DFT results

Compound  Symmetry  Theory  Result
WTe2  Pmn21  r2SCAN+rVV10  average net Bader charge per W atom 0.68 e; average net Bader charge per Te atom -0.34 e
BaMgSn  P4/nmm  r2SCAN  mean Bader basin volume V_Bader of Ba 32.6 Å³; mean Bader basin volume V_Bader of Mg 8.9 Å³; mean Bader basin volume V_Bader of Sn 58.3 Å³
Sc3Ru  Cmcm  r2SCAN  principal component of the electric field gradient at the ruthenium site 4.14 ×10²¹ V/m²; Ru quadrupolar asymmetry parameter ηQ 0.41; abs(CQ) for Ru 46.0 MHz; frequency of the uppermost Ru NQR line 13.4 MHz
NaYNiWO6  P21  r2SCAN+U  b-axis electron effective mass 4.2 m_e; effective mass of electrons at an angle of 14° to [101] 47 m_e
Ga7AlP8  F-43m  r2SCAN  B0 88 GPa
Ca3YAl8  R3m  r2SCAN  B0 67 GPa
ZrTi3Ni12  P4/mmm  r2SCAN  reflection dip wavelength λ_dip 530 nm; reflectance at the dip minimum 63 %
NaTl2Ni2F7  I4/mmm  r2SCAN+U shifted to the HSE06 gap  absorption threshold for vertical transitions at α = 1 μm⁻¹ 4.80 eV; calculated energy difference ΔE (absorption onset minus band gap) 0.00 eV; absorption threshold for vertical transitions at α = 10 μm⁻¹ 4.88 eV; α_direct at λ = 589 nm 0.00 per μm; ideal solar cell efficiency for a 0.5 μm thick absorber with direct absorption only 0.0 %
MgIrCuIn  F-43m  r2SCAN  real dielectric function ε1(633 nm) -6.8; ε″(633 nm) 9.6
Ba12Pt5As  C2/m  r2SCAN+rVV10  ρλ product along the least favorable axis 70.3 ×10⁻¹⁶ Ω m²
LaNi5Ge3  Cmcm  r2SCAN  ρλ product along the least favorable axis 25.2 ×10⁻¹⁶ Ω m²
Sc7Zr  Pmm2  r2SCAN  average net Bader charge per Zr atom -2.51 e